Computed values

According to rVV10, a sheet of HfTeSe4 (P2/m) (3 layers) has a me* of 0.16 m₀.
At the r2SCAN level, a neutral N interstitial in Ta6NbN7 (Amm2) (28-atom cell) shows a maximum host-atom displacement Δr_max of 0.682 Å.
According to r2SCAN, a neutral Cu interstitial in Y2ScN3 (Cmc21) (36-atom cell) has a maximum host-atom displacement Δr_max of 0.260 Å.
According to MS1, a neutral Ag interstitial in BaSi2 (P4332) (48-atom cell) has a computed widest band gap in the vicinity of the Fermi level of 0.238 eV and a computed electronic gap between occupied and empty levels of 0.000 eV. Measurements on undoped BaSi2 (phase not stated) find a band gap of 1.3 eV (approximate value).
According to HSE06, a (110)-oriented VN surface (No. 109) (t_film = 6.6 Å) (remark: doubtful: it includes the strain energy of another functional's geometry) has a surface energy per unit area of 3.35 J/m^2.
At the SevenNet-0 (machine-learned potential) level, HfSi2O6 (No. 15) shows a shear modulus (VRH average) of 54.30 GPa, an E_VRH of 137.1 GPa and a Poisson's ratio (Voigt–Reuss–Hill average) of 0.263.
According to r2SCAN, Fe3Al2 (No. 43) has a magnetization M of 1.41 μB per atom.
At the PBEsol level, a (110)-oriented AuGa surface (No. 62) (t_film = 9.3 Å) shows a surface energy per unit area of 0.95 J/m^2.
According to r²SCAN+D3(BJ)-ATM, a Se substitutional on Te (4-fold site) in Ti4SnTe8 (No. 166) (1 out of 16) has a substitution energy E_sub of -0.77 eV.
According to HSE06, Mg substituting for Sc (next to 12 Al, 3 La and 1 Sc) in LaSc3Al8 (Cm) (1 in 9) has a substitution energy E_sub of 1.06 eV.
According to PBEsol, the (100) surface of Au2InSn (Pmmn) (8.5 Å film) has a near-Fermi-level density of states (DOS, window half-width ≈ 0.2 eV) of 0.458 states/eV per atom.
According to vdW-DF2, a neutral Cd-on-Sn antisite defect in Cd3ZnSn2O8 (No. 44) (28 atoms per supercell) has a cell spin magnetic moment of 1.982 μB and a maximum local spin moment of 0.286 μB.
According to rMS-RPBEl, a P substitutional on Ge (site 4 of 4) in Si5CGe4 (No. 1) (1 out of 12) (remark: doubtful: the cells may differ in a second way, such as a distortion that only some of them made, so their differences needn't come from the stated change) has a near-Fermi-level density of states (DOS, window half-width ≈ 0.4 eV) of 0.099 states/eV per atom.
According to PBEsol, Te substituting for I (site 1 of 2) in NaTl2BiI6 (R3) (1 in 18) has a cell spin magnetic moment of 1 μB and a maximum local spin moment of 0.315 μB.
At the r2SCAN level, a (001)-oriented slab of Pb2RuBiO6 (≈8-Å-thick layer with the outermost Pb substituted by Sn, indices in the ordered crystal's lattice basis) shows a magnetization M of 0.30 μB per atom.
According to r²SCAN+D3(BJ), Bi2Ti2O7 (No. 12) (remark: doubtful: it relaxed to a cell whose proportions differ from the given one's by over 8%) has an average volume per atom of 14.0 Å3/atom.
According to HISS, a (110)-oriented TaIrZn2 surface (No. 216) (t_film = 8.7 Å) has a computed band gap of 0.00 eV.
At the HSE06 level, a neutral vacancy on the W sublattice (site 6 of 6) in ZrTaW14 (No. 65) (32 atoms per supercell) shows a near-Fermi-level density of states (DOS, window half-width ≈ 0.4 eV) of 0.400 states/eV per atom.
At the optPBE-vdW level, Co3Ni (No. 187) shows a magnetization M of 1.31 μB per atom.
According to PBEsol, Pd5Ag2Au2Sn3 (No. 44) has a formation energy per atom of -0.33 eV atom⁻¹.
According to r2SCAN, a Sr substitutional on Zr in BaZrO3 (No. 140) (1 out of 8) has a cell spin magnetic moment of 2 μB and a maximum local spin moment of 0.227 μB.
According to MS2, Cd3HgSeS3 (No. 38) has an average volume per atom of 26.4 Å3/atom.
According to PBEsol+DMFT, VSnS3Te (No. 156) has a long-time d-shell moment in the paramagnet (maximum over sites) of 1.219 μB and a largest unscreened (instantaneous) d-shell local moment of 2.123 μB.
According to r2SCAN, the (11-20) surface of NbAu2Ag (R3m) (7.3 Å film) has an average nearest-neighbor distance of 2.741 Å, a film thickness (nucleus to nucleus) of 5.861 Å and a closest atom–atom distance of 2.471 Å.